DFT results

## cubic Co4Fe8SiGe3 (space group P-43m, cubic)
GGA-PBEsol results
DOS within ~0.4 eV of EF: 0.629 states/eV per atom
spin polarisation near the Fermi level: 2.42 %
G_Hill: 91.11 GPa
Young's modulus (Voigt–Reuss–Hill average): 241.7 GPa
c11: 293.8 GPa
c12: 201.3 GPa

## Ta2Nb2Ru5Co (space group Cm), Cm order with 60% unlike pairs
GGA-PBEsol results
remark: doubtful: it relaxed to a cell whose proportions differ from the given one's by over 8%
DOS within ~0.4 eV of EF: 0.646 states/eV per atom
ΔE relative to the Cm ordered structure (80% unlike pairs): -0.041 meV per atom

## tetragonal Cu4Ni (space group P4_2/m, tetragonal), at a pressure of 8 GPa
LDA (VWN) results
DOS within ~0.4 eV of EF: 0.478 states/eV per atom

## orthorhombic Al2ZnIr2MnZr2 (space group Fmm2, orthorhombic)
GAM results
DOS within ~0.4 eV of EF: 0.621 states/eV per atom

## orthorhombic VTa2HfO8 (space group C222, orthorhombic), at a pressure of 6 GPa
GGA-PBEsol results
DOS within ~0.4 eV of EF: 0.339 states/eV per atom
spin polarisation near the Fermi level: 80.64 %
largest on-site spin moment: 2.110 μ_B

## rhombohedral Al9Rh5Cu (space group R3, rhombohedral)
r²SCAN results
DOS within ~0.4 eV of EF: 0.412 states/eV per atom

## hexagonal AlCr2TaC2 (space group P6_3/mmc, hexagonal)
PBEsol+SOC results
DOS within ~0.4 eV of EF: 0.600 states/eV per atom
largest on-site spin moment: 1.450 μ_B
highest atom-resolved orbital moment mL in absolute value: 0.005 μ_B

## Ni2SbAsO8 (space group Imm2)
mBEEF results
DOS within ~0.4 eV of EF: 0.113 states/eV per atom
spin polarisation near the Fermi level: 97.10 %
largest on-site spin moment: 1.048 μ_B

## monoclinic Sc3Y3AsSe5 (space group Cm, monoclinic)
v2-sregTM results
DOS within ~0.4 eV of EF: 0.502 states/eV per atom

## Sr3Fe2O4Br2 (space group I4/mmm)
HSEsol results
remark: doubtful: the run may have ended in a false, metastable or unconverged electronic or spin state
DOS within ~0.4 eV of EF: 0.076 states/eV per atom
spin polarisation near the Fermi level: -99.94 %

## rhombohedral AlGa6AsSb6 (space group R3m, rhombohedral), at a pressure of 1 GPa
GGA-PBEsol results
DOS within ~0.4 eV of EF: 0.053 states/eV per atom

## tetragonal Al8Ru2Ni3Rh3 (space group P4/mmm, tetragonal), (001)-plane biaxial strain: +1%
DFT-LDA results
DOS within ~0.4 eV of EF: 0.351 states/eV per atom

## orthorhombic SnAlCo2 (space group Cmcm, orthorhombic)
r²SCAN results
DOS within ~0.4 eV of EF: 0.299 states/eV per atom
spin polarisation near the Fermi level: 21.49 %
largest on-site spin moment: 0.821 μ_B

## monoclinic GaPd8Ru2 (space group C2/m, monoclinic)
GGA-PBEsol results
DOS within ~0.4 eV of EF: 1.113 states/eV per atom

## HT-PtTiGe
r2SCAN+SOC results
DOS within ~0.4 eV of EF: 0.411 states/eV per atom

## Ti2Nb2CoAl7 (space group Imm2)
vdW-DF results
DOS within ~0.4 eV of EF: 0.629 states/eV per atom
spin polarisation near the Fermi level: -3.43 %
largest on-site spin moment: 0.770 μ_B